Computed values

Na2TiN2 (No. 164) by DFT (PBEsol) => ΔHf -0.7 eV per atom
NbVRu3Sn2 (No. 160) by DFT (PBEsol) => ΔHf -0.3 eV per atom
Ru3Ir2PdNi6 (Pmm2) by PET-OMat-S (machine-learned potential) => ΔHf 0.1 eV per atom
BaSrHgGe (No. 215) by AM05 (remark: doubtful: it includes the strain energy of another functional's geometry) => ΔHf -0.5 eV per atom
C4H8N2S4 (C2/m) by rVV10 => ΔHf -0.1 eV per atom
LiTiPb2O6 (R3) by DFT (PBEsol) => ΔHf -1.8 eV per atom
MgAg2Mn2O6 (No. 148) by HSE06 hybrid DFT => ΔHf -1.4 eV per atom
Sn2Ge5Se7 (R-3m) by r2SCAN meta-GGA => ΔHf -0.2 eV per atom
Al3AsSeS2 (No. 8) by r2SCAN meta-GGA (remark: doubtful: it includes the strain energy of another functional's geometry) => ΔHf -0.4 eV per atom
Cd6S2SeTe3 (No. 156) by OFR2 (remark: doubtful: it includes the strain energy of another functional's geometry) => ΔHf -0.6 eV per atom
Cs2LiCoC6N6 (Fm-3m) by WC (remark: doubtful: it includes the strain energy of another functional's geometry) => ΔHf -0.2 eV per atom
Ba3Bi2N7 (No. 139) by MACE-MPA-0 (machine-learned potential) => ΔHf 0.5 eV per atom
Au2CuIn4 (No. 166) by BEEF-vdW => ΔHf -0.1 eV per atom
CoRhBr6 (R-3) by optPBE-vdW (remark: doubtful: it includes the strain energy of another functional's geometry) => ΔHf -0.5 eV per atom
ZrSiGe2 (No. 25) by DFT (PBEsol) => ΔHf 0.4 eV per atom
WSn3S6Se2 (Pm) by DFT-LDA (remark: doubtful: it includes the strain energy of another functional's geometry) => ΔHf -0.6 eV per atom
Ba2Pt2Pd2Sb3 (I-4m2) by MS2 (remark: doubtful: it includes the strain energy of another functional's geometry) => ΔHf -0.8 eV per atom
UO2Cl2 (No. 166) by DFT-LDA => ΔHf -2.5 eV per atom; vs measured: UO2Cl2 (Pnma): formation enthalpy = -1243.9 kJ/mol (298.15 K)
W2TiMoSe8 (No. 25) by DFT-LDA (remark: doubtful: it includes the strain energy of another functional's geometry) => ΔHf -0.7 eV per atom
ordered VRhGa0.5Al0.5 (No. 187) by optB88-vdW (remark: doubtful: it includes the strain energy of another functional's geometry) => ΔHf -0.5 eV per atom
SrHSeBr (No. 186) by revTPSS => ΔHf -1.3 eV per atom
MgAg2C2O6 (No. 147) by rev-vdW-DF2 => ΔHf -1.4 eV per atom
K2TiWN4 (I-4) by HSE06 hybrid DFT => ΔHf -0.8 eV per atom
CrMo2O8 (P-3m1) by r2SCAN+rVV10 => ΔHf -2.0 eV per atom